First-principles data

crystal  space group  functional  enthalpy of formation [eV/atom]
In2Al3P3S3  Pmm2, No. 25  N12  -0.51